DFT results

At the r2SCAN with semicore states level, a Ga atom (bonded to 4 O at 1.81 to 1.86 Å) in amorphous-phase InGaZnO4 (pristine structure from quench run 8) (remark: such values missed their lab check; a learned potential made the glass; the sign means little, as η is near 1) shows a quadrupole coupling C_Q of ⁷¹Ga of -16.0 MHz.